Computed values

At the r2SCAN meta-GGA level, Na2UTiN4 [P2/m] shows a distance between the nearest titanium and nitrogen atoms of 2.05 Å, a distance between the nearest uranium and nitrogen atoms of 2.09 Å and a distance between the nearest sodium and nitrogen atoms of 2.52 Å.
According to r2SCAN meta-GGA, La2Bi2OS4F [P-4m2, #115] has a distance between the nearest lanthanum and fluorine atoms of 2.48 Å, a distance between the nearest lanthanum and oxygen atoms of 2.48 Å and a distance between the nearest bismuth and sulfur atoms of 2.62 Å.
At the r2SCAN meta-GGA level, Ag2In [I4/mmm, #139] shows a shortest Ag–Ag distance of 2.88 Å and a distance between the nearest silver and indium atoms of 2.95 Å.
According to r2SCAN+rVV10, C12H11ClN2O8 [C2/c] has a distance between the nearest hydrogen and nitrogen atoms of 1.05 Å, a distance between the nearest carbon and hydrogen atoms of 1.08 Å, a distance between the nearest hydrogen and oxygen atoms of 1.21 Å, a distance between the nearest carbon and oxygen atoms of 1.24 Å, a shortest C–C distance of 1.38 Å and a distance between the nearest oxygen and chlorine atoms of 1.45 Å.
According to r2SCAN meta-GGA, Zr4Co3Ga16 [P4/mmm] has a distance between the nearest cobalt and gallium atoms of 2.31 Å, a shortest Ga–Ga distance of 2.54 Å and a distance between the nearest zirconium and gallium atoms of 2.88 Å.
According to r2SCAN+rVV10, (HCl)2(Br2) [P-1, #2] has a distance between the nearest hydrogen and chlorine atoms of 1.30 Å and a shortest Br–Br distance of 2.34 Å.
According to r2SCAN+rVV10, Cs2As2Te5 [P-1, #2] has a distance between the nearest arsenic and tellurium atoms of 2.63 Å and a distance between the nearest cesium and arsenic atoms of 3.74 Å.
According to r2SCAN+U+rVV10, NpTiI6 [P-31m, #162] has a distance between the nearest titanium and iodine atoms of 2.84 Å and a distance between the nearest neptunium and iodine atoms of 3.10 Å.